When monoclinic V5C2 [#15] is calculated with the RPA on formation and cohesion (on r2SCAN's orbitals), the random-phase-approximation (RPA) formation energy is -0.41 eV/atom.